## Cs2Rb2Cd4Sb3As [I4mm]
r²SCAN results
formation energy: -0.52 eV atom⁻¹

## orthorhombic Cd4LaZn [Pmma]
MS-B86bl results
remark: doubtful: it includes the strain energy of another functional's geometry
formation energy: -0.26 eV atom⁻¹